r²SCAN+D4 predicts that C3H9O3NS (P212121) has an E_f of -0.53 eV atom⁻¹.
DFT-r2SCAN predicts that antiperovskite Sr3BiN has an E_f of -1.07 eV atom⁻¹.
DFT-r2SCAN predicts that ZrTi2N3 (No. 71) has an E_f of -1.87 eV atom⁻¹.
DFT-r2SCAN predicts that CaMgF4 (No. 13) has an E_f of -4.00 eV atom⁻¹.
r²SCAN+U+rVV10 gives Rb6Li2MnW6O24·12H2O (No. 166) an E_f of -1.71 eV atom⁻¹.
DFT-r2SCAN predicts that GeAs2Te4 (No. 166) has an E_f of 0.02 eV atom⁻¹.
DFT-r2SCAN gives MgTiN2 (No. 141) an E_f of -1.53 eV atom⁻¹.
DFT-HSE06 predicts that perovskite ErScO3 has an E_f of -3.72 eV atom⁻¹.